At the rVV10 level, neutral antisite selenium on the tungsten sublattice (site 1 of 3) in W3MoSeTe7 [P3m1, #156] (36-atom cell, μ_i = μ_i(pure element)) shows a formation energy of 2.5 eV.

According to TASK, a gallium dopant on a mercury site in Rb2HgO2 [I4/mmm, #139] (1-in-9 replacement) has a theoretical widest gap near the Fermi level of 2.154 eV and a theoretical gap between filled and empty levels of 0.988 eV.

According to PBEsol, the (11-20) surface of InGaNAs [R3m] (5.6 Å film) has a surface energy of 0.5 J/m2.

According to PET-OMAD-S (machine-learned potential), Ca3Pd2Ga3Ge [P-62m] has a shear modulus (Hill average) of 27.81 GPa, a Young's modulus (Hill average) of 72.64 GPa, an elastic constant C11 of 100.1 GPa, an elastic constant C12 of 47.59 GPa, an elastic constant C13 of 47.97 GPa and an elastic constant C33 of 78.19 GPa.

At the MACE-MPA-0 (machine-learned potential) level, the (110) face of SrCaHgP2 [Cmc21, #36] (12.3 Å thick) shows a surface energy of 0.8 J/m2.

At the HSE06 level, the (100) face of AgZn2BO4 [I-42m, #121] (4.7 Å thick) shows an electron affinity of 4.6 eV.

According to r2SCAN, the (001) surface of YNbSi [P4/nmm] (15.4 Å film) has a theoretical band gap of 0.0 eV.

According to MACE-MPA-0+D3(BJ) (machine-learned potential), ZnAl4As4Se [R3m, #160] has a formation energy of -0.5 eV/atom.

According to PBEsol+DMFT, a nanosheet of TiSnSe2Te2 [P2/m, #10] (1 layer thick) has a theoretical band gap of 0.0 eV.

According to r2SCAN, an aluminum dopant on an iron site (site 5 of 8) in Fe8CoNi [P3m1, #156] (4.17% Al-doped) has a density of states within about 0.4 eV of the Fermi level of 0.933 states/eV per atom, a spin polarisation near the Fermi level of -67.85 %, a net spin moment of the cell of 65.17 μB and a largest spin moment on one atom of 2.632 μB.

According to HSE06, neutral antisite hafnium on the aluminum sublattice in Hf3Rh2PdAl3 [P31m, #157] (supercell of 27 atoms) has a density of states within about 0.4 eV of the Fermi level of 0.404 states/eV per atom.

At the PBEsol level, a neutral magnesium vacancy defect (site 2 of 2) in CaMg6Y [P-6m2, #187] (supercell of 48 atoms) shows a density of states within about 0.4 eV of the Fermi level of 0.717 states/eV per atom.

According to AM05, a tantalum dopant on a hafnium site in HfFeZn4 [F-43m, #216] (1-in-4 replacement) (remark: doubtful: the moment doesn't fit the electron count, so bands are partly filled on this k-mesh) has a theoretical gap between filled and empty levels of 0.000 eV.

At the HSE06 level, Cd substituting for Cu in Ba2CuBiO6 [I4/mmm] (1 in 4) (remark: doubtful: the moment doesn't fit the electron count, so bands are partly filled on this k-mesh) shows a theoretical gap between filled and empty levels of 0.000 eV, a net spin moment of the cell of 1.5 μB and a largest spin moment on one atom of 0.905 μB.

According to HSE12, the (001) face of Nb6Mo5Pt [Immm, #71] (6.8 Å thick) has a density of states within about 0.2 eV of the Fermi level of 0.615 states/eV per atom.

At the HSE06+D3 level, TaOI2 [C2/m, #12] shows a theoretical band gap of 1.7 eV.

According to PBEsol, an antimony dopant on a tin site in SrMgAlSn2 [I-4m2, #119] (1-in-10 replacement) has a density of states within about 0.4 eV of the Fermi level of 0.362 states/eV per atom.

At the r2SCAN+SOC level, the (100) face of Hf2TaMoSi2 [Pmn21, #31] (3.5 Å thick) (remark: doubtful: it includes the strain energy of another functional's geometry) shows a surface energy of 2.6 J/m2.

At the N12 level, the (11-20) face of ordered Ta0.5Nb0.5C [R3m, #160] (7.7 Å thick) (remark: doubtful: it includes the strain energy of another functional's geometry) shows a surface energy of 3.6 J/m2.

At the PBEsol level, a (10-11) film of ZrGe2O6 (about 12 Å thick (on the ordered crystal's own axes), with Se for the outermost O) shows an electron affinity of 3.8 eV.

At the r2SCAN level, a neutral Ir-on-Al antisite in Hf3IrAu2Al3 [P31m] (27-atom cell) shows a density of states within about 0.4 eV of the Fermi level of 0.543 states/eV per atom.

At the DD-r2SCANH level, a neutral O vacancy (2-fold site) in BaZnCr2O8 [R-3] (36-atom cell) shows a theoretical widest gap near the Fermi level of 3.550 eV, a theoretical gap between filled and empty levels of 3.550 eV, a net spin moment of the cell of 2 μB and a largest spin moment on one atom of 1.681 μB.

According to N12, the (11-20) face of RbLaSe2 [R-3m, #166] (17.6 Å thick) (remark: doubtful: it includes the strain energy of another functional's geometry) has a surface energy of 0.5 J/m2.

According to SevenNet-0 (machine-learned potential), MgYAuCu [F-43m, #216] has a bulk modulus of 75 GPa.

At the LDA level, a chromium dopant on a vanadium site in VMo7 [P4/mmm, #123] (1-in-4 replacement) shows a density of states within about 0.4 eV of the Fermi level of 0.630 states/eV per atom.

At the PBEsol level, a silicon dopant on an aluminum site (6-fold site) in Sc3Cu2Al7 [C2/m, #12] (1-in-21 replacement) shows a density of states within about 0.4 eV of the Fermi level of 0.397 states/eV per atom.

At the r2SCAN level, Sb substituting for Si in MgCu2SiS4 [Pmn21] (1 in 4) shows a net spin moment of the cell of 1 μB and a largest spin moment on one atom of 0.171 μB.

At the vdW-DF2 level, Cs2NpBr6 [Fm-3m, #225] (remark: not the ground state) shows a largest spin moment on one atom of 3.215 μB.

According to HSE06, a neutral platinum vacancy defect (site 1 of 4) in Hf2Pt9Sb [P4/mmm, #123] (supercell of 24 atoms) has a density of states within about 0.4 eV of the Fermi level of 0.267 states/eV per atom.

According to r2SCAN, BaRh6Si4 [P-6m2, #187] has a density of states within about 0.4 eV of the Fermi level of 0.341 states/eV per atom.

According to LDA, the (010) face of CdHg2Zn2Se5 [Imm2, #44] (8.3 Å thick) has a theoretical smallest direct gap of 0.883 eV.

According to PET-OMat-S (machine-learned potential), Sc4Zn [I4/mmm, #139] has a volume of 23 Å³/atom.